{"compound": "Mg (0001) on Si-terminated RuSi (111)", "method": "r²SCAN+rVV10", "interface separation energy [J m⁻²]": 1.94, "W_adh (upper limit 2 × metal surface energy) [J m⁻²]": 1.33, "wetting angle [deg]": 0, "interfacial separation [angstrom]": 1.76}
{"compound": "cubic YbHg (111) on a trigonal V6C5 (0001) substrate", "method": "r²SCAN+rVV10", "work of separation per unit area [J m⁻²]": 2.65, "closest atomic contact across the interface [angstrom]": 2.33, "Φ(YbHg) − Φ(V6C5) [eV]": -1.78}
{"compound": "rhombohedral Fe2O3 (01-12) on a tetragonal CaMoO4 (001) substrate", "method": "r²SCAN+rVV10", "work of separation per unit area [J m⁻²]": 1.43, "closest atomic contact across the interface [angstrom]": 2.03, "interfacial dipole shift [eV]": 0.36}
{"compound": "monoclinic GdNbO4 (110) on an orthorhombic AlGaN2 (010) [wurtzite (10-10)] substrate", "method": "r²SCAN+rVV10", "work of separation per unit area [J m⁻²]": 1.47, "closest atomic contact across the interface [angstrom]": 1.89, "interfacial dipole shift [eV]": -1.88}
{"compound": "P31c Si3N4(10-10) on Pna21 MgGeN2(010)", "method": "r²SCAN+rVV10", "work of separation per unit area [J m⁻²]": 2.59, "closest atomic contact across the interface [angstrom]": 1.78, "interfacial dipole shift [eV]": 2.66}
{"compound": "Cu(001) on Ga2O3(0001) (corundum structure)", "method": "r²SCAN+rVV10", "remark": "this method failed a lab check: a work of adhesion's change between two substrates", "interface separation energy [J m⁻²]": 1.43, "W_adh (upper limit 2 × metal surface energy) [J m⁻²]": 1.43, "wetting angle [deg]": 107}
{"compound": "Ta (110) on BeO (11−20)", "method": "r²SCAN+rVV10", "remark": "this method failed a lab check: a work of adhesion's change between two substrates", "interface separation energy [J m⁻²]": 1.34, "W_adh (upper limit 2 × metal surface energy) [J m⁻²]": 1.34, "wetting angle [deg]": 122}
{"compound": "cubic YB12 (100) on a rock-salt KF (100) substrate", "method": "r²SCAN+rVV10", "remark": "this method failed a lab check: work of separation", "work of separation per unit area [J m⁻²]": 0.75}
{"compound": "tetragonal CrO2 (100) on a monoclinic SrBi2O4 (100) substrate", "method": "r²SCAN+rVV10", "remark": "this method failed a lab check: work of separation", "work of separation per unit area [J m⁻²]": 0.43}
{"compound": "palmierite-type Ba3V2O8 (01-12) on an orthorhombic AlInN2 (100) [wurtzite (11-20)] substrate", "method": "r²SCAN+rVV10", "work of separation per unit area [J m⁻²]": 1.13, "closest atomic contact across the interface [angstrom]": 1.89, "interfacial dipole shift [eV]": -2.20}
{"compound": "cubic Li2Se (110) on a tetragonal Cu2ZnGeS4 (110) substrate", "method": "r²SCAN+rVV10", "work of separation per unit area [J m⁻²]": 0.73, "closest atomic contact across the interface [angstrom]": 2.31, "interfacial dipole shift [eV]": -0.71}
{"compound": "Fd-3m SrPd2(110) on Fm-3m Mg2Ge(110)", "method": "r²SCAN+rVV10", "remark": "this method failed a lab check: work of separation", "work of separation per unit area [J m⁻²]": 2.05}